Task: estimate the r2SCAN on HSE06 geometries result for Si_{Hf}–Si_{Hf} in HZO [Pc, No. 7] (polar orthorhombic phase, Hf and Zr in alternate (001) planes, charge +1, spin 1/2, about C1 symmetry, nucleus: Zr with 7 O at 2.09 to 2.29 Å, 3.7 Å from the atom with the most spin) (remark: a lower, rearranged state exists; the isotropic part lacks core polarization; in a test radical the isotropic part was over 25% off the all-electron value).
Answer: ⁹¹Zr anisotropic hyperfine coupling constant b (A∥ = a + 2b) -0.33 MHz

Task: estimate the r2SCAN on HSE06 geometries result for In on Zr's site in monoclinic ZrO2 [P21/c] (charge 0, spin 1/2, about C1 symmetry, nucleus: Zr with 7 O at 2.09 to 2.20 Å, 2.09 Å from the atom with the most spin) (remark: a lower, rearranged state exists; the isotropic part lacks core polarization; in a test radical the isotropic part was over 25% off the all-electron value).
Answer: ⁹¹Zr anisotropic hyperfine coupling constant b (A∥ = a + 2b) -0.58 MHz